- V$_{2}$Ni intermetallic (Fmmm): DFT-r2SCAN interband contribution to ε$_{2}$ at 0.5 eV 75, interband contribution to ε$_{2}$ at 0.75 eV 56, interband contribution to ε$_{2}$ at 1 eV 55, interband contribution to ε$_{2}$ at 1.25 eV 52, interband contribution to ε$_{2}$ at 1.5 eV 39, interband contribution to ε$_{2}$ at 2 eV 25
- thorium iridium silicide (ThIr$_{2}$Si$_{2}$) (P4/nmm): DFT-r2SCAN interband contribution to ε$_{2}$ at 3 eV 15, interband contribution to ε$_{2}$ at 5 eV 10
- ZrPd$_{9}$Bi$_{2}$ intermetallic (P4/mmm): DFT-r2SCAN interband contribution to ε$_{2}$ at 0.5 eV 44, interband contribution to ε$_{2}$ at 0.75 eV 47, interband contribution to ε$_{2}$ at 1 eV 37, interband contribution to ε$_{2}$ at 1.25 eV 31, interband contribution to ε$_{2}$ at 1.5 eV 28, interband contribution to ε$_{2}$ at 2 eV 32
- strontium platinum germanide (Sr$_{2}$PtGe$_{2}$) (C2/m): DFT-r2SCAN interband contribution to ε$_{2}$ at 3 eV 7.2, interband contribution to ε$_{2}$ at 5 eV 5.8